{"compound": "MnNi2", "system": "(001) thin film, about 11 Å thick ({100} on the underlying cubic axes), with Co for the outermost Mn", "method": "HSE06", "remark": "doubtful", "density of states within about 0.2 eV of the Fermi level [states/eV per atom]": 0.227}
{"compound": "trigonal CsAgTeCl6(11-20) surface", "space_group": "P312, No. 149", "system": "3.5 Å film", "method": "PBEsol", "ionization energy [eV]": 5.90}
{"compound": "monoclinic Pt4S3Se4Te", "space_group": "Cm, No. 8", "system": "neutral Se vacancy (site 1 of 4), 24-atom cell, from the pure elements", "method": "HSE06", "remark": "doubtful: it includes the strain energy of another functional's geometry", "defect formation energy [eV]": 1.28}
{"compound": "orthorhombic HfTiZnN", "space_group": "Cmcm, No. 63", "method": "PBEsol+DMFT", "calculated band gap [eV]": 0.00}
{"compound": "tetragonal Nb2WMo", "space_group": "P4/mmm, No. 123", "system": "neutral Mo on the Nb site, 32-atom cell, from the pure elements", "method": "r²SCAN+SOC", "remark": "doubtful: it includes the strain energy of another functional's geometry", "defect formation energy [eV]": 0.01}
{"compound": "monoclinic In6NP3As2", "space_group": "Pm, No. 6", "system": "neutral In vacancy (site 5 of 6), 24-atom cell", "method": "r2SCAN", "calculated widest gap near the Fermi level [eV]": 0.271, "calculated gap between filled and empty levels [eV]": 0.271}
{"compound": "orthorhombic Ca2YAu2AgIn3(010) surface", "space_group": "Amm2, No. 38", "system": "20.3 Å film", "method": "MGGAC", "remark": "doubtful", "density of states within about 0.2 eV of the Fermi level [states/eV per atom]": 0.537}
{"compound": "tetragonal AgIn4(110) surface", "space_group": "I4/mmm, No. 139", "system": "4.6 Å film", "method": "r2SCAN", "work function [eV]": 4.07}